Simulation summary

DFT-PBE run on Ga3AlO6 (Cm), -3.6% uniaxial strain along [010], other dimensions held (remark: doubtful) finished: harmonic average of the effective mass of holes over crystal directions = 3.304 m_e
revPBE run on lead monoselenide, isolated sheet finished: harmonic average of the effective mass of holes over crystal directions = 0.123 m_e
DFT-PBEsol run on LiNbO3-type lithium metatantalate (remark: doubtful) finished: harmonic average of the effective mass of holes over crystal directions = 1.820 m_e
GLLB-SC run on SnPtS2Se2, isolated sheet, +2.4% biaxial strain in its plane finished: harmonic average of the effective mass of holes over crystal directions = 0.537 m_e
DFT-PBEsol run on orthorhombic ordered CsSn0.5Ge0.5Br1.5Cl1.5 (Pmmm, orthorhombic), +3% biaxial strain in the (001) plane, other dimensions held (remark: doubtful: the gap is so narrow that the bands may be inverted) finished: harmonic average of the effective mass of holes over crystal directions = 0.062 m_e
DFT-PBEsol run on trigonal Ga2AlP2As (P3m1, trigonal) finished: harmonic average of the effective mass of holes over crystal directions = 0.186 m_e
PW91 run on monoclinic HfMoO5 (Pm, monoclinic) finished: harmonic average of the effective mass of holes over crystal directions = 1.960 m_e
DFT-PBEsol run on tetragonal Pb2TiSnO6 (P4/mmm, tetragonal), at 5 GPa finished: harmonic average of the effective mass of holes over crystal directions = 0.449 m_e
DFT-PBEsol run on cubic Cs2CuBiF6 (Fm-3m, cubic) finished: harmonic average of the effective mass of holes over crystal directions = 1.189 m_e
PBE+D3(BJ) run on tetragonal ordered Cd0.5Zn0.5SnO2 (P4mm, tetragonal) finished: harmonic average of the effective mass of holes over crystal directions = 0.676 m_e
DFT-PBE run on rhombohedral LaLuAl2O6 (R3, rhombohedral) (remark: doubtful) finished: harmonic average of the effective mass of holes over crystal directions = 1.642 m_e
DFT-PBEsol run on alpha-PbO2-type germanium(IV) oxide (Pbcn, orthorhombic) finished: harmonic average of the effective mass of holes over crystal directions = 0.637 m_e